Formula, Symmetry, System, Method, Result
(010) Ca5ZnO6 surface, C2/m, d_slab = 10.0 Å, DFT-LDA, CBM depth below vacuum 1.66 eV
Ba5Sn2Bi, I4/mcm, "neutral Bi vacancy, 32-atom cell", optPBE-vdW, N(E) within ~0.4 eV of E_F 0.656 states/eV per atom
CdSnAsSb, I212121, -, r2SCAN meta-GGA, heat of formation -0.13 eV per atom
cesium sodium iron chloride, I4/mmm, "selenium replacing chlorine, 1 of 18 replaced", r2SCAN meta-GGA, ΔE_sub 2.84 eV